single V atom on free-standing ML 1H-MoS2 with a pair of nearest-neighbour vacant S columns by r²SCAN+rVV10 (remark: this method missed its lab check; at its deepest site the atom has taken the place of one S, which it pushed off) → binding energy at the most stable site, relative to the free atom (positive = bound) 4.68 eV, lowest-energy-site energy with respect to bulk vanadium 0.24 eV, most favourable site energy, adatom on the perfect sheet taken as zero -2.24 eV
cubic Mo in #229, Al_Mo–Ti_Mo defect pair, 108-site supercell, r = 2.77 Å, lattice-site spacing 2.73 Å, no neighbours of the host in common by PBEsol on rescaled r²SCAN geometries (remark: the same calculation in r2SCAN missed its lab check on indium's pairs in Cu and Ag) → binding energy of the complex (positive if association is favoured) -0.214 eV
cubic Cu in #225, Al_Cu–W_Cu defect pair, 3.55 Å pair in a 108-site cell, parent sites 3.57 Å apart, 4 host atoms common to both first shells by RPBE on rescaled r²SCAN geometries (remark: the same calculation in r2SCAN missed its lab check on indium's pairs in Cu and Ag; may not be converged with the k-mesh) → binding energy of the complex (positive if association is favoured) 0.054 eV
Al in Fm-3m, Cu-S pair (Cu on Al's site and S off-centre on a vacant Al site), 108-site supercell, 5.08 Å apart, on lattice sites 4.88 Å apart, sharing no host neighbours, S beside 3 Al by RPBE on rescaled r²SCAN geometries (remark: the same calculation in r2SCAN missed its lab check on indium's pairs in Cu and Ag; may include binding to the vacancy beside S; may not be converged with the k-mesh) → binding energy of the complex (positive if association is favoured) 0.022 eV
Ru in P63/mmc, W-N pair (W on Ru's site and interstitial N), 96-site supercell, 4.56 Å apart, sharing 1 host neighbour, N beside 6 Ru by r2SCAN (remark: not checked against measurements; may not be converged with the k-mesh) → binding energy of the complex (positive if association is favoured) 0.011 eV
one Re atom on free-standing monolayer 1T-TiS2 with two S vacancies, one in each face and as close as they can be by r²SCAN+rVV10 (remark: this method missed its lab check; includes a lasting relaxation of the sheet; the empty opening is metastable; a lower state that displaces an atom of the sheet isn't counted) → binding energy at the most stable site, relative to the free atom (positive = bound) 5.35 eV, lowest-energy-site energy with respect to bulk rhenium 2.61 eV, most favourable site energy, adatom on the perfect sheet taken as zero -0.49 eV
one Nb atom on free-standing monolayer InSe with one Se vacancy in the upper face by rev-vdW-DF2 on r²SCAN+rVV10 geometries (remark: the same calculation in r2SCAN+rVV10 missed its lab check) → binding energy at the most stable site, relative to the free atom (positive = bound) 4.52 eV, most favourable site energy, adatom on the perfect sheet taken as zero -1.20 eV
one Zr atom on free-standing monolayer 1T-TiS2 with two S vacancies, one in each face and as close as they can be by r²SCAN+rVV10 (remark: this method missed its lab check; the empty opening is metastable; at its deepest site the atom has taken the place of one Ti, which it pushed off; a lower state that displaces an atom of the sheet isn't counted) → binding energy at the most stable site, relative to the free atom (positive = bound) 6.90 eV, lowest-energy-site energy with respect to bulk zirconium -0.94 eV, most favourable site energy, adatom on the perfect sheet taken as zero -0.52 eV